Simulation summary

ordered TaW4.5Mo0.5 [I4/mmm], neutral vacancy on the Ta sublattice (VTa), supercell size: 24 atoms
functional: LDA
average DOS within approximately ±0.4 eV of the Fermi level: 0.569 states/eV per atom

Cs2ThBr6 [Fm-3m]
functional: r2SCAN
volume per atom: 40.3 A^3/atom

Cs3H2Br [P-3m1], neutral vacancy on the H sublattice (VH), supercell size: 24 atoms
functional: MS0
total spin moment per cell: 1.003 μ_B
max. atomic spin moment m_s: 0.019 μ_B

ordered CdS0.4Se0.6 [I-4m2]
functional: HSE06
theoretical widest band gap in the vicinity of the Fermi level: 1.671 eV
theoretical gap between the highest occupied and lowest unoccupied levels: 1.671 eV

ordered SnS0.5Se1.5 [P2/m]
functional: GLLB-SC
theoretical minimum direct band gap: 1.636 eV

La3Pt2 [R-3]
functional: r2SCAN
cell parameter a: 9.134 Å
unit-cell edge length c: 17.39 Å

CuIn3 [P21/m], (010) surface, 11.8 Å film
functional: HSEsol
average DOS within approximately ±0.2 eV of the Fermi level: 0.368 states/eV per atom

Ge2Te3 [R-3m]
functional: TM
average DOS within approximately ±0.2 eV of the Fermi level: 0.574 states/eV per atom